Simulation summary

At the ensemble Monte Carlo (on r2SCAN's valleys corrected by HSE06) level, Mg2CdSe3 (Cc) (bands: hse06, direction: fastest, kelvin: 300, field: 100, length: 50) shows an average electron velocity over the first 50 nm at 100 kV/cm of 2.17 10⁷ cm/s and a longitudinal electron mobility (∥ E, Monte Carlo) of 390 cm²/(V s).
At the ensemble Monte Carlo (on r2SCAN's valleys corrected by HSE06) level, Zn2MgS3 (Cmc21, No. 36) (bands: hse06, direction: fastest, kelvin: 300, field: 100, length: 50) shows an average electron velocity over the first 50 nm at 100 kV/cm of 1.75 10⁷ cm/s and a longitudinal electron mobility (∥ E, Monte Carlo) of 380 cm²/(V s).